At the r2SCAN level, InAlPSb (space group Pmm2) (on the lattice of InGaPSb) shows a calculated Eg^dir of 0.626 eV.

At the PBEsol level, cubic CuAl₂O₄ (space group Fd3̄m, no. 227) (remark: not the ground state) shows a magnetization M of 0.00 μB per atom.

According to PBEsol, ZrMo3N4 (space group P-3m1) has a cell volume per atom of 10.3 Å3/atom.

At the PBEsol level, cubic CuAu₃ (space group Pm3̄m, no. 221) shows a Hill shear modulus of 35.98 GPa, a Young's modulus E in the Hill approximation of 101.0 GPa, a stiffness matrix element C11 of 203.2 GPa, a stiffness matrix element C12 of 158.6 GPa, a stiffness matrix element C44 of 49.53 GPa and a Voigt-Reuss-Hill Poisson ratio ν_VRH of 0.403.

According to PBEsol, monoclinic WO3 (space group P21/c) (remark: doubtful) has a conduction-band effective mass of 0.44 m_e. Experimentally, it has an electron mass of 0.9 m_e (298 K, approximate value).

According to PBEsol, tetragonal RbZrFeAs₂ (space group I4̄m2, no. 119) (spins alternating (110) planes) has a cell volume per atom of 25.1 Å3/atom.

At the SevenNet-0 (machine-learned potential) level, tetragonal MnAuAl₄ (space group I422, no. 97) (remark: doubtful: it relaxed to a cell whose proportions differ from the given one's by over 8%; without LO-TO splitting) shows a top zone-centre optical mode of 337 cm⁻¹.

At the PET-OMat-S (machine-learned potential) level, tetragonal YSc₄InN₆ (space group P4mm, no. 99) shows a cell volume per atom of 12.4 Å3/atom.